Calculated properties

r²SCAN gives AgMg3C4O12 (C2) a rms displacement at 298 K (C, a) of 0.075 Å, a rms displacement at 298 K (C, b) of 0.074 Å, a rms displacement at 298 K (C, c) of 0.071 Å, a rms displacement at 298 K (O, a) of 0.094 Å, a rms displacement at 298 K (O, b) of 0.086 Å and a rms displacement at 298 K (O, c) of 0.087 Å.

r2SCAN+rVV10 gives Cd4Te3Se (R3m) a rms displacement at 298 K (Cd, c) of 0.167 Å, a rms displacement at 298 K (Cd, perpendicular to c) of 0.162 Å, a rms displacement at 298 K (Te, c) of 0.146 Å, a rms displacement at 298 K (Te, perpendicular to c) of 0.146 Å, a rms displacement at 298 K (Se, c) of 0.145 Å and a rms displacement at 298 K (Se, perpendicular to c) of 0.129 Å.

r2SCAN+U gives Y2MnO8As (I-4m2) a rms displacement at 298 K (O, c) of 0.078 Å and a rms displacement at 298 K (O, perpendicular to c) of 0.099 Å.

r²SCAN gives NbO2F (Cc) a rms displacement at 298 K (Nb, a) of 0.071 Å, a rms displacement at 298 K (Nb, b) of 0.070 Å, a rms displacement at 298 K (Nb, c) of 0.072 Å, a rms displacement at 298 K (O, a) of 0.101 Å, a rms displacement at 298 K (O, b) of 0.117 Å and a rms displacement at 298 K (O, c) of 0.114 Å.

r2SCAN+rVV10 gives SnHgCu2Te2S2 (Fmm2) a rms displacement at 298 K (S, a) of 0.114 Å, a rms displacement at 298 K (S, b) of 0.119 Å and a rms displacement at 298 K (S, c) of 0.119 Å.

r2SCAN+rVV10 predicts that Ag2BaGeTe3Se (P1) has a rms displacement at 298 K (Se, a) of 0.141 Å, a rms displacement at 298 K (Se, b) of 0.115 Å and a rms displacement at 298 K (Se, c) of 0.153 Å.

r2SCAN+rVV10 gives Ga2Te2Se (Cc) a rms displacement at 298 K (Ga, a) of 0.117 Å, a rms displacement at 298 K (Ga, b) of 0.120 Å, a rms displacement at 298 K (Ga, c) of 0.111 Å, a rms displacement at 298 K (Te, a) of 0.128 Å, a rms displacement at 298 K (Te, b) of 0.120 Å and a rms displacement at 298 K (Te, c) of 0.136 Å.

r2SCAN+rVV10 gives Ag2ScGaSe4 (I-4) a rms displacement at 298 K (Ag, c) of 0.235 Å, a rms displacement at 298 K (Ag, perpendicular to c) of 0.225 Å, a rms displacement at 298 K (Sc, c) of 0.130 Å, a rms displacement at 298 K (Sc, perpendicular to c) of 0.145 Å, a rms displacement at 298 K (Ga, c) of 0.139 Å and a rms displacement at 298 K (Ga, perpendicular to c) of 0.138 Å.

r²SCAN gives BeAg2SiS4 (I-4) a rms displacement at 298 K (S, c) of 0.110 Å and a rms displacement at 298 K (S, perpendicular to c) of 0.098 Å.

r²SCAN predicts that Cu2CdSiSe2S2 (Fmm2) has a rms displacement at 298 K (S, a) of 0.095 Å, a rms displacement at 298 K (S, b) of 0.100 Å and a rms displacement at 298 K (S, c) of 0.099 Å.

r2SCAN+rVV10 predicts that ZnCd4Se5 (R3m) has a rms displacement at 298 K (Cd, c) of 0.156 Å, a rms displacement at 298 K (Cd, perpendicular to c) of 0.153 Å, a rms displacement at 298 K (Zn, c) of 0.132 Å, a rms displacement at 298 K (Zn, perpendicular to c) of 0.132 Å, a rms displacement at 298 K (Se, c) of 0.132 Å and a rms displacement at 298 K (Se, perpendicular to c) of 0.132 Å.

r²SCAN gives CdZn2O3 (Cc) a rms displacement at 298 K (O, a) of 0.095 Å, a rms displacement at 298 K (O, b) of 0.093 Å and a rms displacement at 298 K (O, c) of 0.097 Å.

r2SCAN+rVV10 gives CuAu-ordered AlCuSe2 a rms displacement at 298 K (Cu, c) of 0.163 Å, a rms displacement at 298 K (Cu, perpendicular to c) of 0.149 Å, a rms displacement at 298 K (Al, c) of 0.140 Å, a rms displacement at 298 K (Al, perpendicular to c) of 0.101 Å, a rms displacement at 298 K (Se, c) of 0.129 Å and a rms displacement at 298 K (Se, perpendicular to c) of 0.119 Å.

r²SCAN predicts that AlBiSr2S5 (Cmc21) has a rms displacement at 298 K (Sr, a) of 0.090 Å, a rms displacement at 298 K (Sr, b) of 0.125 Å, a rms displacement at 298 K (Sr, c) of 0.113 Å, a rms displacement at 298 K (Bi, a) of 0.089 Å, a rms displacement at 298 K (Bi, b) of 0.099 Å and a rms displacement at 298 K (Bi, c) of 0.109 Å.

r²SCAN predicts that NaScP2S6 (Fdd2) has a rms displacement at 298 K (P, a) of 0.132 Å, a rms displacement at 298 K (P, b) of 0.117 Å, a rms displacement at 298 K (P, c) of 0.109 Å, a rms displacement at 298 K (S, a) of 0.150 Å, a rms displacement at 298 K (S, b) of 0.138 Å and a rms displacement at 298 K (S, c) of 0.132 Å.

r²SCAN gives orthorhombic Cu2GeSe3 a rms displacement at 298 K (Se, a) of 0.102 Å, a rms displacement at 298 K (Se, b) of 0.097 Å and a rms displacement at 298 K (Se, c) of 0.099 Å.

r2SCAN+U gives NiBaAtO6 (C2) a rms displacement at 298 K (Ba, a) of 0.102 Å, a rms displacement at 298 K (Ba, b) of 0.108 Å, a rms displacement at 298 K (Ba, c) of 0.079 Å, a rms displacement at 298 K (Ni, a) of 0.074 Å, a rms displacement at 298 K (Ni, b) of 0.068 Å and a rms displacement at 298 K (Ni, c) of 0.089 Å.

r2SCAN+U predicts that Ni3TeO8 (P2) has a rms displacement at 298 K (Ni, a) of 0.061 Å, a rms displacement at 298 K (Ni, b) of 0.058 Å, a rms displacement at 298 K (Ni, c) of 0.055 Å, a rms displacement at 298 K (Te, a) of 0.053 Å, a rms displacement at 298 K (Te, b) of 0.051 Å and a rms displacement at 298 K (Te, c) of 0.049 Å.

r²SCAN gives RuAgCa2O6 (R3) a rms displacement at 298 K (Ag, c) of 0.086 Å, a rms displacement at 298 K (Ag, perpendicular to c) of 0.076 Å, a rms displacement at 298 K (Ca, c) of 0.108 Å, a rms displacement at 298 K (Ca, perpendicular to c) of 0.090 Å, a rms displacement at 298 K (Ru, c) of 0.076 Å and a rms displacement at 298 K (Ru, perpendicular to c) of 0.068 Å.

r2SCAN+rVV10 predicts that AlInMnSe4 (I-4) has a rms displacement at 298 K (Se, c) of 0.117 Å and a rms displacement at 298 K (Se, perpendicular to c) of 0.116 Å.

r2SCAN+rVV10 predicts that Tl2CdSnS4 (I-42m) has a rms displacement at 298 K (S, c) of 0.128 Å and a rms displacement at 298 K (S, perpendicular to c) of 0.132 Å.

r2SCAN+U gives Ni2CuTeO6 (P1) a rms displacement at 298 K (Te, a) of 0.053 Å, a rms displacement at 298 K (Te, b) of 0.054 Å, a rms displacement at 298 K (Te, c) of 0.054 Å, a rms displacement at 298 K (O, a) of 0.072 Å, a rms displacement at 298 K (O, b) of 0.071 Å and a rms displacement at 298 K (O, c) of 0.074 Å.

r²SCAN predicts that Ag2FeGeS4 (I-4) has a rms displacement at 298 K (S, c) of 0.121 Å and a rms displacement at 298 K (S, perpendicular to c) of 0.113 Å.

r²SCAN predicts that Al3InN4 (Cm) has a rms displacement at 298 K (N, a) of 0.062 Å, a rms displacement at 298 K (N, b) of 0.063 Å and a rms displacement at 298 K (N, c) of 0.062 Å.

r²SCAN gives AlMnCa2Se5 (Cmc21) a rms displacement at 298 K (Ca, a) of 0.100 Å, a rms displacement at 298 K (Ca, b) of 0.132 Å, a rms displacement at 298 K (Ca, c) of 0.133 Å, a rms displacement at 298 K (Mn, a) of 0.103 Å, a rms displacement at 298 K (Mn, b) of 0.133 Å and a rms displacement at 298 K (Mn, c) of 0.112 Å.

r2SCAN+rVV10 predicts that Au2TeS (Cm) has a rms displacement at 298 K (Au, a) of 0.131 Å, a rms displacement at 298 K (Au, b) of 0.125 Å, a rms displacement at 298 K (Au, c) of 0.104 Å, a rms displacement at 298 K (Te, a) of 0.117 Å, a rms displacement at 298 K (Te, b) of 0.105 Å and a rms displacement at 298 K (Te, c) of 0.107 Å.

r2SCAN+rVV10 gives MnMg4Te5 (I-4) a rms displacement at 298 K (Mg, c) of 0.143 Å, a rms displacement at 298 K (Mg, perpendicular to c) of 0.142 Å, a rms displacement at 298 K (Mn, c) of 0.140 Å, a rms displacement at 298 K (Mn, perpendicular to c) of 0.139 Å, a rms displacement at 298 K (Te, c) of 0.131 Å and a rms displacement at 298 K (Te, perpendicular to c) of 0.130 Å.

r2SCAN+rVV10 gives SnAu2BaSe3S (P1) a rms displacement at 298 K (Ba, a) of 0.167 Å, a rms displacement at 298 K (Ba, b) of 0.142 Å, a rms displacement at 298 K (Ba, c) of 0.145 Å, a rms displacement at 298 K (Au, a) of 0.143 Å, a rms displacement at 298 K (Au, b) of 0.145 Å and a rms displacement at 298 K (Au, c) of 0.145 Å.

r²SCAN predicts that ZnTiS3O12 (R3c) has a rms displacement at 298 K (O, c) of 0.121 Å and a rms displacement at 298 K (O, perpendicular to c) of 0.127 Å.

r2SCAN+U predicts that AgCoRhF6 (P312) has a rms displacement at 298 K (Ag, c) of 0.107 Å, a rms displacement at 298 K (Ag, perpendicular to c) of 0.125 Å, a rms displacement at 298 K (Co, c) of 0.140 Å, a rms displacement at 298 K (Co, perpendicular to c) of 0.096 Å, a rms displacement at 298 K (Rh, c) of 0.120 Å and a rms displacement at 298 K (Rh, perpendicular to c) of 0.091 Å.

r2SCAN+rVV10 predicts that AlGaMgTe3Se (P1) has a rms displacement at 298 K (Mg, a) of 0.127 Å, a rms displacement at 298 K (Mg, b) of 0.123 Å, a rms displacement at 298 K (Mg, c) of 0.136 Å, a rms displacement at 298 K (Ga, a) of 0.113 Å, a rms displacement at 298 K (Ga, b) of 0.115 Å and a rms displacement at 298 K (Ga, c) of 0.113 Å.

r2SCAN+rVV10 gives AuAsO2 (C2) a rms displacement at 298 K (O, a) of 0.113 Å, a rms displacement at 298 K (O, b) of 0.156 Å and a rms displacement at 298 K (O, c) of 0.152 Å.